First-principles data

In on As's site near the interface of Al2O3 on In-terminated InAs(001), 5.1 Å into the InAs from interface 1, the upper cation-terminated (001) face of InAs against Al2O3, at a site bonded to 4 In
functional: HSE06 hybrid DFT
remark: one site in one model; one charge is only metastable; this method missed its lab check
transition level above valence band of InAs (-1/-2): 0.90 eV
transition level below conduction band of InAs (-1/-2): -0.65 eV
transition level above valence band of amorphous Al2O3 (-1/-2): 3.25 eV
transition level below conduction band of amorphous Al2O3 (-1/-2): 2.18 eV

bare Cu(111), C atom (in C5H5; bonded to H and 2 C, and to Cu of the surface; one of 4 alike) of reacted MgCp2 (split into C5H5Mg (on Cu) and C5H5 (on Cu)), coverage 1.14 per nm²
functional: r2SCAN on r2SCAN+rVV10 geometries
remark: other products may be lower
Bader charge of C (ground state): -0.11 e
Bader charge of C (with the core hole, counting its charge): -1.27 e
adsorbate's gain of Bader electrons with the core hole (which overstates the charge transfer): 0.68
range of the initial-state C 1s shifts over the like atoms (highest less lowest): 0.17 eV

bare C54-TiSi2(001), surface Ti atom (bonded to 8 Si, and to F of the adsorbate; 0.1 Å above the adsorbate-free surface's top heavy atom; one of 3 alike) beside reacted SF6 (split into F3S (on Si) and 3 × F (on Ti)), coverage 0.64 per nm²
functional: r2SCAN on r2SCAN+rVV10 geometries
remark: the thin slab distorts; the surface is metastable, as it has a lower form; other products may be lower
Bader charge of Ti (ground state): 1.49 e
Bader charge of Ti (with the core hole, counting its charge): 1.08 e
range of the initial-state Ti 2p3/2 shifts over the like atoms (highest less lowest): 0.07 eV

densified a-SiO2, one Ne atom, energetically preferred site in one glass model, centered 2.8 Å from the nearest atom of the unperturbed network, closest approach Ne–O at 2.83 Å, guest at rest
functional: r2SCAN+rVV10
remark: the glass is a bond-switching model
harmonic wavenumber of the guest with the glass held still (highest mode): 110 cm-1
harmonic wavenumber of the guest with the glass held still (2nd highest mode): 80 cm-1
harmonic wavenumber of the guest with the glass held still (3rd highest mode): 50 cm-1

pre-reaction complex of the gas-phase ligand exchange AlCl3 + Al(C2H5)3 → Al(C2H5)Cl2 + Al(C2H5)2Cl, spin-zero state
functional: ωB97X-D3(BJ)
entropy at 298 K and 1 bar relative to the separated reactants: -176.9 J/(mol K)
Al-C distance (additional bond between the two reactants): 2.30 Å
Al-C Mayer bond order (additional bond between the two reactants): 0.34
Al-H distance (additional bond between the two reactants): 2.01 Å
Al-H Mayer bond order (additional bond between the two reactants): 0.16
total Hirshfeld charge on the first reactant's atoms: -0.01 e

carbon-doped HfO2 in the polar Pca2_1 phase, C on 6.25% of cation sites, zero stress, single Hf30C2O64 SQS, homogeneous polarization switching via Pbcm, O ions crossing the cation planes
functional: r2SCAN meta-GGA
remark: not checked against measurements
switching barrier: 260.7 meV per formula unit
energy of the reversed state relative to the start, with the dopants left in place: 0.0 meV per formula unit
spontaneous polarization (half the charge switched along c): 72.7 μC/cm²

rhombohedral (R3m) InGaZnO4 in which 6.25% of the Ga is replaced by Zr ([Zr] = 7.7×10²⁰ cm⁻³), ordered uncharged dopants in a crystal with separate gallium and zinc layers, r2SCAN-optimized lattice of the undoped material, spin-orbit effects ignored
functional: TASK on r2SCAN geometries
remark: not checked against measurements
dopant scattering potential for electrons (rms matrix element times cell volume, between states 0.60 Å⁻¹ apart and 1.09 eV from the band edge): 43 eV Å³

InGaZnO4 in P2/m, Li on Zn's site next to a vacancy of In, with its cations ordered, on the In site with 6 O neighbours at a mean 2.19 Å, net spin 1 μB at charge -1 and 2 μB at charge -2, in a metastable form at charge -1
functional: HISS
remark: may be a broken-symmetry spin state; one charge is never the lowest (negative U); such values missed their lab check
relaxation energy (charge -1, from the geometry of charge -2): 1.18 eV
Huang Rhys factor (charge -1, from the geometry of charge -2): 35
effective phonon energy (charge -1, along the -1/-2 configuration coordinate): 29 meV
relaxation energy (charge -2, from the geometry of charge -1): 1.52 eV
Huang Rhys factor (charge -2, from the geometry of charge -1): 43
effective phonon energy (charge -2, along the -1/-2 configuration coordinate): 32 meV

a free-standing (111) film of 5 cation layers cut from polar orthorhombic (Pca21) HfO2, polar axis c, with 2 H2O taken up on each face per 45 Å² cell
functional: r2SCAN+rVV10
remark: not checked against measurements; includes the effect of the field from its faces' net charge
excess energy per surface area (mean of both faces, relative to the crystal and free H2O at 0 K): 0.638 J/m²
energy relative to the bulk monoclinic (P21/c) phase and free H2O at 0 K: 223.5 meV per cation

amorphous In-Ga-Zn oxide (In:Ga:Zn = 1:3:2), O atom (bonded to 1 In, 1 Ga and 1 Zn; 2.94 Å from the defect) at an O vacancy holding one H (charge -1; as H on metal; the missing O was bonded to 2 In, 1 Ga and 1 Zn; nearest metals Ga at 1.8 Å, In at 1.9 Å, Zn at 2.6 Å, In at 3.0 Å and Ga at 3.6 Å)
functional: HSE06 on r2SCAN geometries
remark: such values missed their lab check; a learned potential made the glass; it may ionize in a larger cell; metals trap two of the electrons, and in HSE06 such forms are almost never as stable as charge +1
quadrupole coupling C_Q of ¹⁷O: 5.24 MHz

the gas-phase ion-pair formation e⁻ + GaF3(py) → GaF3⁻ + pyridine⁺ + e⁻, py: pyridine
functional: PBE0-D3(BJ)//ωB97X-D3(BJ)
remark: not checked against measurements
thermochemical threshold energy at 0 K: 8.79 eV

anatase (titanium dioxide), Au_Ti defect, Δμi = 0 for all elements, relative to the elemental phases
functional: rev-vdW-DF2 with HSE06 band edges
remark: not checked against measurements
formation energy with Fermi level in mid gap: 11.17 eV
most stable charge with Fermi level in mid gap: 1 e